Within rev-vdW-DF2, S4Se2Ti3 in #156 is found to have a volume of 19.8 Å³ per atom.
AlBa2Ca in #99 was studied in DFT-HSE06 (remark: without LO-TO splitting), where its highest zone-center phonon frequency equals 189 cm⁻¹.
Within PBEsol+DMFT, IrPtRhTi in #47 (-3% uniaxial strain along [100]) is found to have a largest lasting moment of a d shell in the paramagnet of 0.049 μB, a largest instantaneous moment of a d shell of 1.562 μB and a mass enhancement of the quasiparticles of 1.062.
Within DFT-r2SCAN, NVW in #12 is found to have a volume of 11.3 Å³ per atom.
Br6CsIn2La in #146 was studied in DFT-PBEsol, where its theoretical smallest direct gap equals 2.502 eV.
Sn3S5Te in P3m1 was studied in vdW-DF3-opt1, where its volume equals 23.9 Å³ per atom.
Within HISS, CN in #58 is found to have a theoretical smallest direct gap of 7.140 eV.
Mo4NbPt2Ru in #115 was studied in DFT-PBEsol, where its bulk modulus equals 262 GPa.